Computed values

| crystal | space group | system | functional | remark | result |
|---|---|---|---|---|---|
| cubic NiSi2 | Fm-3m | migration of the Na interstitial | RPBE on r2SCAN geometries | not checked against measurements | 3D migration barrier 1.95 eV; highest saddle-point energy along the Na diffusion path relative to bulk Na 5.14 eV |
| orthorhombic IrSi | Pnma | vacancy-mediated migration of Au, on Ir's site, paired with a vacancy of Ir, axes b < a < c | PBEsol on r2SCAN geometries | not checked against measurements; an upper bound; activation energies built on it missed their lab check | energy barrier for migration parallel to [010] 3.22 eV; upper bound on the migration barrier within the (001) plane 3.43 eV; upper bound on the 3D migration barrier 3.44 eV; energy of the highest solute–vacancy exchange transition state above the lowest-energy solute–vacancy pair 2.77 eV |
| diffusion of the Ti vacancy along the coincidence interface of C54 TiSi2(001) with N-terminated wurtzite AlN(000-1) | - | matched at 4:9 surface cells, rotated by 0.1°, AlN strained by 2.5% and 1.9%, with a the shortest axis and c the longest | RPBE | the same calculation in r2SCAN missed its lab check; an idealized interface | barrier height for diffusive migration along [110] 1.51 eV; migration barrier in the plane, perpendicular to [110] 1.51 eV; excess migration barrier over bulk for the easiest direction -2.06 eV; migration barrier in the easiest direction minus the bulk's, plus the segregation energy -3.92 eV |
| Σ3 (112)[1-10] symmetric tilt grain-boundary diffusion of the substitutional W–vacancy pair, vacancy on Rh sites, in CsCl-type RhAl | - | - | r²SCAN | not checked against measurements; a path might leave an antisite behind | barrier height for diffusive migration along [11-1] 3.98 eV; excess migration barrier over bulk for the easiest direction -0.06 eV; migration barrier in the easiest direction minus the bulk's, plus the segregation energy -0.83 eV |
| hafnon (HfSiO4) | - | migration of the Ni interstitial, path: the lowest for long-range travel along one line, charge +2 | HSE06 | not checked against measurements | migration barrier 0.76 eV; volume of migration, defined as +∂E_m/∂p 2.4 Å³ |
| cubic Ni3Si | Pm-3m | vacancy-mediated migration of La, on Ni's site, paired with a vacancy of Ni | RPBE on r2SCAN geometries | not checked against measurements; an upper bound; activation energies built on it missed their lab check | 3D migration barrier 2.36 eV; energy of the highest solute–vacancy exchange transition state above the lowest-energy solute–vacancy pair 2.19 eV |
| TiC | Fm-3m | Ge migration by the interstitial mechanism | PBEsol on r2SCAN geometries | not checked against measurements | 3D migration barrier 4.08 eV; highest saddle-point energy along the Ge diffusion path relative to bulk Ge 9.88 eV; energy of the true interstitial relative to the lowest-energy configuration, in which it occupies a host site 1.97 eV; direct interstitial hopping barrier (no intermediate substitutional configuration) 2.11 eV |
| diffusion of the interstitial N along the coincidence interface of Si-terminated NiSi2(111) with Ta-terminated WC-type TaN(0001) | - | matched at 7:12 surface cells, rotated by 10.9°, TaN strained by -1% and -1% | PBEsol | the same calculation in r2SCAN missed its lab check; an idealized interface | barrier height for diffusive migration along [-101] 1.68 eV; barrier height for diffusive migration along [1-21] 1.68 eV; excess migration barrier over bulk for the easiest direction 1.33 eV; migration barrier in the easiest direction minus the bulk's, plus the segregation energy -0.99 eV |
| cubic ZrN | Fm-3m | migration of the Sb interstitial | RPBE on r2SCAN geometries | not checked against measurements | 3D migration barrier 2.93 eV; highest saddle-point energy along the Sb diffusion path relative to bulk Sb 14.40 eV; energy of the true interstitial relative to the lowest-energy configuration, in which it occupies a host site 2.84 eV; direct interstitial hopping barrier (no intermediate substitutional configuration) 0.16 eV |
| cubic RuSi | Pm-3m | vacancy-mediated migration of Rh, on Ru's site, paired with a vacancy of Ru | r²SCAN | not checked against measurements; an upper bound; sensitive to the numerical settings; activation energies built on it missed their lab check | 3D migration barrier 4.27 eV; energy of the highest solute–vacancy exchange transition state above the lowest-energy solute–vacancy pair 3.21 eV |
| diffusion of the pair of substitutional P and a vacancy on Al sites along the Σ5 (210)[001] symmetric tilt grain boundary in L12 Al3Sc | - | - | r²SCAN | not checked against measurements | barrier height for diffusive migration along [001] 1.15 eV; barrier height for diffusive migration along [1-20] 1.27 eV; excess migration barrier over bulk for the easiest direction -0.14 eV; migration barrier in the easiest direction minus the bulk's, plus the segregation energy -1.81 eV |
| GaAs | - | migration of the Ag interstitial, path: the lowest for long-range travel, charge +1 | HSE06 | - | migration barrier 0.31 eV |
| Ni | - | vacancy-mediated vanadium diffusion on the Ni sublattice, path: the lowest for long-range travel | RPBE | - | migration barrier 1.01 eV |
| the Si adatom on Mo/Si-terminated C11b MoSi2(110) | - | ideal cut | RPBE | the same calculation in r2SCAN missed its lab check on pure metals' adatoms; this ideal face wouldn't be stable in equilibrium | E_m∥, migration barrier in the [-110] direction 0.66 eV; E_m⊥, migration barrier perpendicular to the [-110] direction 0.66 eV |
| diffusion of the interstitial C along the coincidence interface of tetragonal MoSi2(110) with N-terminated WC-type TaN(0001) | - | matched at 4:9 surface cells, rotated by 0.1°, TaN strained by 2.8% and 2.5% | r²SCAN | this method missed its lab check; an idealized interface; metastable, as the host can rebuild around the defect; some host atoms leave their sites in the lowest form | barrier height for diffusive migration along [-111] 1.86 eV; migration barrier in the plane, perpendicular to [-111] 1.86 eV; excess migration barrier over bulk for the easiest direction 1.34 eV; migration barrier in the easiest direction minus the bulk's, plus the segregation energy -2.05 eV |
| MoP | P-6m2 | Na migration by the vacancy mechanism, on Mo's site, paired with a vacancy of Mo | RPBE on r2SCAN geometries | not checked against measurements; a structure wasn't relaxed in its final electronic state; activation energies built on it missed their lab check | barrier to migration parallel to the (001) plane 3.73 eV; upper bound on the 3D migration barrier 5.08 eV; energy of the highest solute–vacancy exchange transition state above the lowest-energy solute–vacancy pair 0.78 eV |